Calculated properties

crystal; symmetry; system; method; result; experiment
L21 Co2MnSi; -; -; PBEsol; "density of states within about 0.2 eV of the Fermi level 0.308 states/eV per atom; mean Fermi velocity 5.059 10⁵ m/s; spin polarisation near the Fermi level 97.77 %; largest spin moment on one atom 2.852 μB"; ordered moment 3.6 μB (L21, for Mn)
monoclinic BaSb2; P2_1/m; +3% biaxial strain in the (001) plane, other dimensions held; LDA; "density of states within about 0.2 eV of the Fermi level 0.172 states/eV per atom; energy relative to the unstrained cell 16.59 meV/atom; mean in-plane stress, positive in tension 2.501 GPa"; -